{"compound": "a single Ru adatom at an A step (with a square microfacet) of Au(111)", "method": "transition-state theory on PBEsol with r²SCAN+rVV10's prefactor", "remark": "the same calculation in r2SCAN+rVV10 missed its lab check on barriers; the adatom is metastable, as it's lower once it enters or rearranges the surface", "hopping rate per path for step descent at 25 °C [s⁻¹]": 0.56, "hopping rate per path for step descent at 100 °C [s⁻¹]": 200, "hopping rate per path for step descent at 250 °C [s⁻¹]": 160000, "hopping rate per path for step descent at 400 °C [s⁻¹]": 6.5e+06}